bare α-Al2O3(1-102), etch step CF3I(g) → CF3 (on 1 Al and 1 O) + I (on 2 Al) (CF3I breaking its C-I bond), 1.22 nm² cell; r2SCAN+rVV10 (remark: charges from the smooth valence density); overall Bader (AIM) charge on the atoms of gas-phase origin at the TS geometry -0.37 e; q_Bader summed over the atoms from the gas (adsorbed product state) -0.24 e